First-principles data

crystal; case; method; remark; quadrupolar coupling C_Q(²H) [MHz]; EFG asymmetry parameter η
amorphous InGaZnO4; "H atom (of a hydroxyl; nearest O at 0.973 and 2.18 Å; its O has Ga at 2.15 Å (which has 3 O), In at 2.30 Å (5 O), In at 2.40 Å (6 O)) at interstitial H (charge -1; as a hydroxyl; nearest metals In at 2.5 Å, Ga at 2.6 Å, Ga at 2.7 Å, In at 2.8 Å and Ga at 2.9 Å)"; LAK on r²SCAN geometries; "such values missed their lab check, which had only other elements; a learned potential made the glass; metals trap two of the electrons, and in HSE06 such forms are almost never as stable as charge +1"; 0.278; 0.04
amorphous In-Ga-Zn-O (In:Ga:Zn = 4:2:3); "H atom (neighbours In at 1.84 Å (which has 4 O), In at 2.05 Å (5 O); nearest O at 2.50 and 2.69 Å) at an O vacancy holding two H (charge +2; as one H on metal and a hydroxyl; the missing O was bonded to 3 In; nearest metals In at 2.0 Å, In at 2.2 Å, In at 2.2 Å, Ga at 3.0 Å and Zn at 3.1 Å)"; HSE06 on r²SCAN geometries; "such values missed their lab check, which had only other elements; a learned potential made the glass"; 0.055; 0.30